* (101)-oriented α-cristobalite SiO2 with a single-silanol surface concentration of 4.9 × 10¹⁴ cm⁻², Si atom (in C6H18SbSi2Sn; bonded to 3 C and Sb; one of 2 alike) of the adsorbed product of the step O-SnCl* + Sb(SiMe3)3 → O-Sn(Sb(SiMe3)2)* + SiMe3Cl (earlier: SnCl2 binds at O-H and loses Cl as HCl), coverage = 0.61/nm2: r2SCAN ΔSCF on r2SCAN+rVV10 geometries (remark: not checked against measurements; the product may have lower forms) initial-state part of the Si 2p3/2 shift (relative to Si bonded to 3 C and Sb in gaseous Sb(SiMe3)3) 0.33 eV